MnNa₃KO₄ (P1̄, No. 2) was studied in PBE+U, where its volume equals 14.6 Å³/atom.
Within GGA-PBEsol, Ni₂Ti₂HfSi₃ (Pm, No. 6) ((001) plane strained biaxially by +2%) is found to have a calculated band-gap energy of 0.00 eV.
Within PW91, ZnTlAlO4 (R3m) is found to have a formation energy of -1.83 eV atom⁻¹.
Pt₃Zn₃Si₂ (Pmmm, No. 47) was studied in MACE-MPA-0 (machine-learned potential), where its bulk modulus K equals 160 GPa.
Mo₂S₃Se (P3m1, No. 156) (uniaxially strained by -3% along [11̄00]) was studied in HSEsol, where its calculated minimum direct band gap equals 2.049 eV.
Within r2SCAN+D3(BJ), Hf3Se5Te (P3m1) (remark: doubtful) is found to have a density of states within about 0.2 eV of the Fermi energy of 0.078 states/eV per atom.
Within GGA-PBEsol, Cu₂SSe (P3m1, No. 156) is found to have a formation energy of -0.18 eV atom⁻¹.
Li2H6SeSO10 (P1) was studied in vdW-DF-C09 (remark: doubtful: it includes the strain energy of another functional's geometry), where its formation energy equals -1.24 eV atom⁻¹.